{"compound": "amorphous InGaZnO4 of low density (4.75 g/cm³)", "system": "O atom (bonded to 1 In, 1 Ga and 1 Zn; 3.21 Å from the defect) at an O vacancy (charge +2; the missing O was bonded to 3 In and 1 Ga; nearest metals In at 2.4 Å, In at 2.6 Å, Ga at 2.7 Å, In at 3.0 Å and Zn at 3.6 Å)", "method": "r2SCAN", "remark": "such values missed their lab check; a learned potential made the glass; the structure isn't a minimum in HSE06; includes a lasting rearrangement of the glass", "¹⁷O quadrupolar coupling constant C_Q [MHz]": 5.18, "η (EFG)": 0.27}